r²SCAN+rVV10 run on monolayer PdSe2 on NbS2 finished: unrelaxed work of separation W_sep = 0.332 J/m2, vertical separation dz at the interface = 2.97 Å, contact work function = 6.29 eV, shift of the vacuum level caused by the 2D overlayer = -0.746 eV